## SiCl4(ads) on Si-terminated t-MoSi2(112) (Br precoverage = 6.5 nm⁻²), surface cell area 1.24 nm²
rev-vdW-DF2 results
remark: this method missed its lab check on clean surfaces; the surface itself rearranges; the layer has a lower arrangement that the search missed
adsorption energy E_ads (negative = bound): -0.37 eV
adsorption energy difference from the bare surface (positive if weaker): 0.04 eV

## amorphous Ga-Zn mixed oxide with a molar Ga-to-Zn ratio of 1:5, O atom (bonded to 2 Ga and 1 Zn; 3.69 Å from the defect) at interstitial H (charge -1; as H on metal; nearest metals Zn at 1.8 Å, Zn at 1.8 Å, Zn at 2.6 Å, Zn at 2.8 Å and Zn at 2.8 Å)
DFT (r2SCAN) results
remark: not checked against measurements; a learned potential made the glass; usually not the lowest form at this charge; without the cell's charged background, about 0.2 eV higher per unit of positive charge; with the core hole its sign may differ
initial-state contribution to the O 1s binding energy shift from the average over O atoms in the defect-free film: -0.08 eV
O 1s BE shift (initial state only, same atom, defective minus pristine): -0.10 eV

## Si(100)-(2×1), with one H on each dimer atom, those unreacted Si-H bonds that were held in place (7 per cell) around the step Si-H* + Si(nPr)(OMe)3 → Si-Si(nPr)(OMe)2* + MeOH, 1.2 nm² cell
finite-field PBEsol results
remark: not checked against measurements; each bond is taken as a local mode
integrated molar absorption coefficient summed over their IR stretching bands (before the step, field normal to the surface): 95 km/mol

## MoOCl(a) → MoO(a) + Cl(a) on Si-terminated Mo3Si(110) predosed to a coverage of 11.8 O atoms/nm², surface cell area 1.35 nm²
r2SCAN+rVV10//rev-vdW-DF2 results
remark: the same calculation in rev-vdW-DF2 missed its lab check on clean surfaces' barriers; the surface itself rearranges; the layer rearranges into a higher form than its reference, and a lower one may exist; the layer has a lower arrangement that the search missed; the barrier may be too high, as the path starts above the reactants' lowest state
energy barrier for the surface reaction from the adsorbed initial state: 1.74 eV